{"compound": "diamond cubic elemental silicon", "space_group": "Fd3̄m, cubic", "system": "B_Si–V_Si complex", "method": "DFT-HSE06", "net spin moment (charge +1) [μB]": 0, "net spin moment (charge 0) [μB]": 1}
{"compound": "m-hafnium dioxide", "system": "W_Hf–Oᵢ complex", "method": "DFT-HSE06", "remark": "the host may rearrange around W_Hf–O_i(-4)", "net spin moment (charge -4) [μB]": 2}
{"compound": "hexagonal gallium(III) nitride", "system": "V_N", "method": "DFT-HSE06", "net spin moment (charge +3) [μB]": 0, "net spin moment (charge +1) [μB]": 0, "net spin moment (charge 0) [μB]": 1}
{"compound": "4H-SiC", "space_group": "P63mc", "system": "interstitial N", "method": "DFT-HSE06", "remark": "N_i can rearrange into a lower defect", "net spin moment (charge +2) [μB]": 1, "net spin moment (charge +1) [μB]": 0, "net spin moment (charge 0) [μB]": 1, "net spin moment (charge -1) [μB]": 0}
{"compound": "hafnium zirconate", "space_group": "Pc, monoclinic", "system": "La_Hf–Y_Zr complex, chemically ordered alloy", "method": "DFT-HSE06", "remark": "the host may rearrange around La_Hf–Y_Zr(+2)", "net spin moment (charge +2) [μB]": 2}
{"compound": "α-quartz silicon dioxide", "system": "N_O", "method": "DFT-HSE06", "net spin moment (charge +1) [μB]": 2, "net spin moment (charge 0) [μB]": 1, "net spin moment (charge -1) [μB]": 0}